First-principles data

isotropic Eliashberg theory in r²SCAN gives C4O3Zr8 (#12) an isotropic Eliashberg T_c (r2SCAN) of 3.3 K.
DFT (r2SCAN) gives the (130) surface of Zr3NiC (Cmcm) (no spin) a workfunction of 3.7 eV.